Calculated properties

## an O vacancy with added NH near the interface of amorphous HfO2 on amorphous SiO2, 1.2 Å into the amorphous HfO2 from interface 1
HISS results
remark: one site in one model; not checked against measurements
binding energy of NH at the defect relative to a free NH radical (positive if bound), same charge 0 before and after: 7.04 eV
E_bind relative to a free NH radical (Fermi energy at the CBM of amorphous HfO2, positive for exothermic binding): 7.04 eV

## O vacancy with added NH near the interface of Al2O3 on Al0.25Ga0.75N(0001), Al0.25Ga0.75N(0001)/a-Al2O3, Ga face, interface 1, distance 0.8 Å into a-Al2O3
DFT-HSE06 results
remark: one site in one model; a nearby site is lower; a lower state of another sort isn't counted; a lower structure may be missing; not checked against measurements
binding energy of NH at the defect relative to a free NH radical (positive if bound), same charge +2 before and after: 2.35 eV
binding energy (positive if bound) relative to a free NH radical, Fermi level at the VBM of Al0.25Ga0.75N: 2.35 eV
binding energy of NH relative to the free radical (positive = bound), Fermi energy at the Al0.25Ga0.75N gap centre: 4.83 eV

## oxygen vacancy after NH addition in the near-interface region of an all-amorphous SiO2-on-InGaZnO4 stack (model #2), 6.6 Å deep in a-InGaZnO4, measured from interface 1
DFT-HSE06 results
remark: one site in one model; the passivant doesn't stay bonded at the defect; its depth differs with its charge; not checked against measurements
binding energy of NH at the defect relative to a free NH radical (positive if bound), same charge +1 before and after: 4.54 eV

## O vacancy with added NH near the a-Al2O3/a-SiO2 interface, 1.2 Å deep in a-Al2O3, measured from interface 1
HISS results
remark: one site in one model; the passivant doesn't stay bonded at the defect; not checked against measurements
binding energy of NH at the defect relative to a free NH radical (positive if bound), same charge +1 before and after: 4.58 eV

## V_O–NH complex near the a-HfO2/monolayer WSe2 interface, 2.0 Å deep in a-HfO2, measured from interface 1
HISS results
remark: one site in one model; the defect moves or rebonds away from this site; includes a wider rearrangement of the stack; a lower structure may be missing; not checked against measurements
binding energy (positive if bound) relative to a free NH radical (Fermi level at the VBM of monolayer WSe2): 3.44 eV
binding energy (positive if bound) relative to a free NH radical (Fermi level at mid-gap of monolayer WSe2): 5.25 eV
binding energy (positive if bound) relative to a free NH radical (Fermi level at the CBM of monolayer WSe2): 7.07 eV

## O vacancy with added NH near the a-La2O3/a-SiO2 interface, 1.8 Å deep in a-La2O3, measured from interface 1
DFT-HSE06 results
remark: one site in one model; the defect moves or rebonds away from this site; a lower structure may be missing; not checked against measurements
energy released on attaching a gas-phase NH radical with EF midway between the VBM and CBM of amorphous La2O3: 2.50 eV

## O vacancy with added NH near the interface of Al2O3 on cation-terminated In0.5Ga0.5As(001), depth 0.1 Å in In0.5Ga0.5As from interface 1, upper cation-terminated In0.5Ga0.5As(001)/Al2O3 interface
DFT-HSE06 results
remark: one site in one model; includes a wider rearrangement of the stack; not checked against measurements
binding energy of NH at the defect relative to a free NH radical (positive if bound), same charge 0 before and after: 4.14 eV
binding energy (positive if bound) relative to a free NH radical, Fermi level at the VBM of In0.5Ga0.5As: 4.14 eV
binding energy of NH relative to the free radical (positive = bound), Fermi energy at the In0.5Ga0.5As gap centre: 4.14 eV
NH dissociation energy to the free NH radical, Fermi level at the conduction-band edge of In0.5Ga0.5As: 4.14 eV

## O vacancy with added NH near the interface of SiO2 on relaxed Si0.25Ge0.75(001), 0.0 Å deep in a-SiO2, measured from interface 1
HISS results
remark: one site in one model; the passivant doesn't stay bonded at the defect; its rebonding leaves an atom further out short of a bond; not checked against measurements
binding energy of NH at the defect relative to a free NH radical (positive if bound), same charge -1 before and after: 5.75 eV
binding energy of NH at the defect relative to a free NH radical (positive if bound), same charge -2 before and after: 6.43 eV